DFT results

ZrNbSi2Bi2 in P4mm by r2SCAN meta-GGA => formation energy from the elements -0.32 eV per atom
Au2In4Bi in I4mm by PET-OMAD-S (machine-learned potential) => formation energy from the elements -0.05 eV per atom
Zr4TaC3N2 in R-3m by SG4 => formation energy from the elements -1.31 eV per atom
PtGeS in Pca21 by DFT (PBEsol) => formation energy from the elements -0.67 eV per atom
HfCo2Al in P4/mmm by DFT (PBEsol) => formation energy from the elements -0.53 eV per atom
C7H4I2O in P21 by r2SCAN+D3(BJ) => formation energy from the elements -0.09 eV per atom
LaAsS4 in I4_1/a by r2SCAN meta-GGA => formation energy from the elements -1.00 eV per atom
ordered Sc0.6Al0.4N in I-4m2 by HSE06 hybrid DFT => formation energy from the elements -1.61 eV per atom
ordered Y2S0.5Se2.5 in C2/m by HSE06 hybrid DFT (remark: doubtful: it includes the strain energy of another functional's geometry) => formation energy from the elements -2.11 eV per atom
CaWF6 in Fm-3m by DFT (PBEsol) => formation energy from the elements -2.86 eV per atom
NpNi2Ge2 in I4/mmm by DFT-LDA (remark: doubtful: it includes the strain energy of another functional's geometry) => formation energy from the elements -0.25 eV per atom
TiWRu3Co3 in P-4m2 by r2SCAN meta-GGA => formation energy from the elements -0.06 eV per atom
TaPt in Pm-3m by GAM => formation energy from the elements -0.16 eV per atom
In4Ge4Te3S in Pm by r2SCAN+rVV10 (remark: doubtful: it includes the strain energy of another functional's geometry) => formation energy from the elements -0.30 eV per atom
ScMn3Pd12 in P4/mmm by DFT (PBEsol) => formation energy from the elements -0.35 eV per atom
Hf3SiO8 in I-42m by vdW-DF => formation energy from the elements -3.47 eV per atom